First-principles data

Task: estimate the HISS result for a C vacancy with N in place of Si beside it near the interface of SiO2 on the polar faces of 4H-SiC (3.8 Å into the 4H-SiC from interface 1, the Si face, (0001), of 4H-SiC against SiO2) (remark: one site in one model; the defect moves or rebonds away from this site; includes a wider rearrangement of the stack; the same calculation in HSE06 missed its lab check).
Answer: transition level above valence band of 4H-SiC (-1/-2) 2.48 eV and transition level above valence band of 4H-SiC (-2/-3) 3.16 eV

Task: estimate the TASK result for an O vacancy near the (0001)-oriented 4H-SiC/Al2O3 interface (4.8 Å into the amorphous Al2O3 from interface 1, the Si face, (0001), of 4H-SiC against Al2O3, at a site bonded to 4 Al) (remark: one site in one model; a metastable level in HSE06; the same calculation in HSE06 missed its lab check).
Answer: transition level above valence band of 4H-SiC (+1/0) 1.21 eV